compound, case, theory, remark, result
ZnSe (F-43m) with Al on 3.12% of the Zn sites (6.9×10²⁰ cm⁻³), "periodic array of neutral dopants, at the undoped r2SCAN lattice, no spin-orbit coupling", HSE06 on r²SCAN geometries, not checked against measurements, rigid-band Fermi level above the CBM of the pristine host at the same electron density 1.194 eV; Fermi-level DOS of the undoped crystal in the rigid-band approximation (RBA) at the same electron density n 1.7e+21 per eV per cm³
F-43m AlSb host with tellurium incorporated at 1.56% of the antimony lattice positions (2.7×10²⁰ cm⁻³), "ordered neutral dopants, r2SCAN+rVV10 lattice parameters of the pristine host, spin-orbit coupling neglected", TASK on r²SCAN geometries, not checked against measurements, penetration of the Fermi level into the conduction band of the impurity-free host with as many electrons in a uniform positive background 0.117 eV
rutile GeO2 (P42/mnm) with a 4.17% Sb fraction on the Ge sublattice (1.5×10²¹ cm⁻³), "periodically doped with neutral impurities, r2SCAN cell parameters from before doping, excluding SOC", TASK on r²SCAN geometries, not checked against measurements, rigid-band Fermi level above the CBM of the pristine host at the same electron density 1.215 eV; Fermi-level DOS of the undoped crystal in the rigid-band approximation (RBA) at the same electron density n 2.4e+21 per eV per cm³
F-43m GaSb host with tellurium incorporated at 3.12% of the antimony lattice positions (5.5×10²⁰ cm⁻³), "ordered neutral dopants, r2SCAN+rVV10 lattice parameters of the pristine host, spin-orbit coupling neglected", TASK on r²SCAN geometries, not checked against measurements, rigid-band Fermi level above the CBM of the pristine host at the same electron density 0.546 eV; Fermi-level DOS of the undoped crystal in the rigid-band approximation (RBA) at the same electron density n 2.8e+21 per eV per cm³
F-43m AlP host with tin incorporated at 3.12% of the aluminum lattice positions (7.6×10²⁰ cm⁻³), "periodically doped with neutral impurities, r2SCAN cell parameters from before doping, excluding SOC", LAK on r²SCAN geometries, not checked against measurements, rigid-band Fermi level above the CBM of the pristine host at the same electron density 0.324 eV; Fermi-level DOS of the undoped crystal in the rigid-band approximation (RBA) at the same electron density n 4.1e+21 per eV per cm³
Al-doped wurtzite CdS (P6₃mc) with 6.25% of the Cd sites replaced by Al (1.2×10²¹ cm⁻³), "ordered neutral dopants, r2SCAN+rVV10 lattice parameters of the pristine host, spin-orbit coupling neglected", r2SCAN meta-GGA, not checked against measurements, rigid-band Fermi level above the CBM of the pristine host at the same electron density 1.348 eV; Fermi-level DOS of the undoped crystal in the rigid-band approximation (RBA) at the same electron density n 2.3e+21 per eV per cm³
Si3Ge (space group P-4m2) in which Sb replaces 1.04% of the Si atoms (3.8×10²⁰ cm⁻³), "ordered alloy, charge-neutral dopants repeated periodically, Si_2Ge_2-coordinated site, cell at the pristine-host r2SCAN lattice, site symmetry mm2 (C2v), spin-orbit omitted", r2SCAN meta-GGA, "not checked against measurements; another form is close in energy, and other methods may prefer it; the sampled k-points may miss some valleys", penetration of the Fermi level into the conduction band of the impurity-free host with as many electrons in a uniform positive background 0.298 eV
cubic SrTiO3 (Pm-3m) doped with La on 12.5% of the Sr sites (2.1×10²¹ cm⁻³), "periodically doped with neutral impurities, r2SCAN cell parameters from before doping, excluding SOC", r2SCAN meta-GGA, not checked against measurements; forms that distort the whole host were lower, penetration of the Fermi level into the conduction band of the impurity-free host with as many electrons in a uniform positive background 0.227 eV
HfS2 (P-3m1) with 2.08% of the S sites occupied by Br (6.2×10²⁰ cm⁻³), "layered bulk, neutral dopants in a periodic supercell, undoped r2SCAN+rVV10 lattice parameters, without SOC", LAK on r²SCAN+rVV10 geometries, not checked against measurements, penetration of the Fermi level into the conduction band of the impurity-free host with as many electrons in a uniform positive background 0.108 eV
cubic ZnS (F-43m) doped with Al on 6.25% of the Zn sites (1.6×10²¹ cm⁻³), "periodically doped with neutral impurities, r2SCAN cell parameters from before doping, excluding SOC", HSE06 on r²SCAN geometries, not checked against measurements, rigid-band Fermi level above the CBM of the pristine host at the same electron density 1.219 eV; Fermi-level DOS of the undoped crystal in the rigid-band approximation (RBA) at the same electron density n 6.5e+21 per eV per cm³
ZnO (P63mc) at a doping level of 2.6×10²¹ cm⁻³ (6.25% substitution of Zn by Bi), "periodically doped with neutral impurities, r2SCAN cell parameters from before doping, excluding SOC", HSE06 on r²SCAN geometries, not checked against measurements, rigid-band Fermi level above the CBM of the pristine host at the same electron density 1.760 eV; Fermi-level DOS of the undoped crystal in the rigid-band approximation (RBA) at the same electron density n 3.1e+21 per eV per cm³
Zn2SnO4 (P4122) with 3.12% of the O sites occupied by H (1.5×10²¹ cm⁻³), "dopants neutral and periodically repeated, neighbours 3 Zn and 1 Sn, cell held at the undoped r2SCAN lattice, Wyckoff site symmetry 1, SOC off", TASK on r²SCAN geometries, not checked against measurements, rigid-band Fermi level above the CBM of the pristine host at the same electron density 1.286 eV; Fermi-level DOS of the undoped crystal in the rigid-band approximation (RBA) at the same electron density n 2.3e+21 per eV per cm³